Simulation summary

the reaction MgHCl(g) + e⁻ → MgCl⁺(g) + H(g) + 2e⁻ was studied in PBE0-D3(BJ)//ωB97X-D3(BJ) (remark: not checked against measurements), where its thermochemical threshold energy at 0 K equals 10.58 eV. Within ωB97M-V//ωB97X-D3(BJ), the gas-phase reaction e + GaF(NH2) → Ga(NH2) + F⁺ + 2e (remark: not checked against measurements) is found to have a thermochemical threshold energy at 0 K of 20.86 eV. Within r2SCAN-D4//ωB97X-D3(BJ), the gas-phase dissociative electron attachment e⁻ + In(EtCp)Me → InMe + EtCp⁻ (remark: not checked against measurements) is found to have a thermochemical threshold energy at 0 K of -0.38 eV. Within B2GP-PLYP-D3(BJ)//ωB97X-D3(BJ), dissociative electron attachment to gas-phase MnBr(CO)5 yielding Br⁻ and Mn(CO)5 (remark: not checked against measurements) is found to have a thermochemical threshold energy at 0 K of -1.12 eV. Within B2GP-PLYP-D3(BJ)//ωB97X-D3(BJ), the reaction FeH(CO)2(g) + e⁻ → Fe(CO)2⁺(g) + H(g) + 2e⁻ (remark: not checked against measurements; a ground state's spin is unsure; spin-contaminated) is found to have a thermochemical threshold energy at 0 K of 8.43 eV. the gas-phase ion-pair formation e⁻ + ZrF3(OH) → ZrF3⁺ + OH⁻ + e⁻ was studied in r2SCAN-D4//ωB97X-D3(BJ) (remark: not checked against measurements), where its thermochemical threshold energy at 0 K equals 11.66 eV. Within CCSD(T)//ωB97X-D3(BJ), the electron-induced dipolar dissociation of gaseous SeHBr into H⁻ and SeBr⁺ (remark: not checked against measurements) is found to have a thermochemical threshold energy at 0 K of 11.39 eV. Within CCSD(T)//ωB97X-D3(BJ), the dissociative (e,2e) ionization of gas-phase Ca(OH) to Ca⁺ and neutral OH (remark: not checked against measurements) is found to have a thermochemical threshold energy at 0 K of 10.17 eV. Within ωB97M-V//ωB97X-D3(BJ), the gas-phase dissociative ionization e⁻ + InMe(dmp) → InMe + dmp⁺ (rearranged) + 2 e⁻ (dmp: 3-dimethylaminopropyl) (remark: not checked against measurements) is found to have a thermochemical threshold energy at 0 K of 6.48 eV. Within r2SCAN-D4//ωB97X-D3(BJ), the gas-phase dissociative ionization e⁻ + AlH2(OtBu) → AlH(OtBu)⁺ (rearranged) + H + 2 e⁻ (remark: not checked against measurements) is found to have a thermochemical threshold energy at 0 K of 10.06 eV. the gas-phase dissociative electron attachment e⁻ + ZnMe2(NMe3) → ZnMe(NMe3) + CH3⁻ was studied in r2SCAN-D4//ωB97X-D3(BJ) (remark: not checked against measurements), where its thermochemical threshold energy at 0 K equals 3.06 eV. the gas-phase dissociative electron attachment e⁻ + i-C3F7I → CF3CFICF2⁻ (as loosely held pieces) + F (parent molecule: heptafluoro-2-iodopropane) was studied in ωB97M-V//ωB97X-D3(BJ) (remark: not checked against measurements), where its thermochemical threshold energy at 0 K equals 1.60 eV. Within PBE0-D3(BJ)//ωB97X-D3(BJ), the gas-phase dissociative ionization e⁻ + (SiMe2O)3 → C6H17O3Si3⁺ (SMILES [CH2][Si]1(C)O[Si](C)(C)O[Si](C)(C)O1) (rearranged) + H + 2 e⁻ (parent molecule: hexamethylcyclotrisiloxane) (remark: not checked against measurements) is found to have a thermochemical threshold energy at 0 K of 10.29 eV. Within CCSD(T)//ωB97X-D3(BJ), the NH2⁻ + IrF2 fragmentation channel in DEA to gaseous IrF2(NH2) (remark: not checked against measurements) is found to have a thermochemical threshold energy at 0 K of 1.98 eV. Within B2GP-PLYP-D3(BJ)//ωB97X-D3(BJ), the gas-phase dissociative ionization e⁻ + ReO3(OMe) → ReO3⁺ + OCH3 + 2 e⁻ (remark: not checked against measurements) is found to have a thermochemical threshold energy at 0 K of 14.60 eV. the gas-phase dissociative ionization e⁻ + Hf(MeCp)(NMe2)2 → Hf(MeCp)(NMe2) + NMe2⁺ + 2 e⁻ was studied in ωB97M-V//ωB97X-D3(BJ) (remark: not checked against measurements; a ground state's spin is unsure; spin-contaminated; the ion is taken intact, though it has a lower isomer), where its thermochemical threshold energy at 0 K equals 12.70 eV. Within B2GP-PLYP-D3(BJ)//ωB97X-D3(BJ), the formation of the PdO⁺/OH⁻ ion pair in electron collisions with free PdO(OH) molecules (remark: not checked against measurements) is found to have a thermochemical threshold energy at 0 K of 9.95 eV. Within PBE0-D3(BJ)//ωB97X-D3(BJ), the gas-phase dissociative electron attachment e⁻ + Ru(allyl)(CO)3 → Ru(CO)3 + allyl⁻ (remark: not checked against measurements) is found to have a thermochemical threshold energy at 0 K of 2.18 eV. Within ωB97M-V//ωB97X-D3(BJ), the gas-phase dissociative ionization e⁻ + IrCp(CO)(PMe3) → IrCp(PMe3) + CO⁺ + 2 e⁻ (remark: not checked against measurements) is found to have a thermochemical threshold energy at 0 K of 17.20 eV. Within PBE0-D3(BJ)//ωB97X-D3(BJ), the gas-phase dissociative electron attachment e⁻ + BCl2(OH) → BCl2⁻ + OH (remark: not checked against measurements) is found to have a thermochemical threshold energy at 0 K of 4.96 eV. the gas-phase ion-pair formation e⁻ + 1-C4H8 → C2H5⁺ + C2H3⁻ + e⁻ (parent molecule: 1-butene) was studied in CCSD(T)//ωB97X-D3(BJ) (remark: not checked against measurements), where its thermochemical threshold energy at 0 K equals 11.64 eV. Within B2GP-PLYP-D3(BJ)//ωB97X-D3(BJ), the gas-phase dissociative ionization e⁻ + Ta(O)Me3 → Ta(O)Me2⁺ + CH3 + 2 e⁻ (remark: not checked against measurements) is found to have a thermochemical threshold energy at 0 K of 10.67 eV. the gas-phase dissociative electron attachment e⁻ + SbEt → Sb + C2H5⁻ was studied in B2GP-PLYP-D3(BJ)//ωB97X-D3(BJ) (remark: not checked against measurements), where its thermochemical threshold energy at 0 K equals 2.22 eV. Within ωB97M-V//ωB97X-D3(BJ), the gas-phase dissociative ionization e⁻ + Hf(OMe)4(NHMe2) → Hf(OMe)4⁺ + HNMe2 + 2 e⁻ (remark: not checked against measurements) is found to have a thermochemical threshold energy at 0 K of 9.91 eV.